cubic Rb₃TlF₄ in Pm3̄m, cubic by r2SCAN, averaged at 300 K => mean hole effective mass m_h* 0.71 m_0
rock salt CsF by G₀W₀@r2SCAN => minimum direct G0W0 band gap (r2SCAN starting point) 9.45 eV, difference between the direct and fundamental band gaps (G0W0 from r2SCAN) 0.39 eV
trigonal Rb₂HfF₆ in P3̄m1, trigonal by HSE06, on the structure from r2SCAN => ion-clamped dielectric constant from the HSE06 hybrid functional 2.08
Ni5Be2H2 in I-4m2 by DFT-r2SCAN (remark: the magnetic order is undecided) => largest site-resolved magnetic moment 0.37 μ_B, saturation magnetization 0.00 T, magnitude of the spin polarisation of the Fermi-level density of states 0.0 %, energy of the lowest non-ferromagnetic order relative to the ferromagnetic state -1 meV per magnetic atom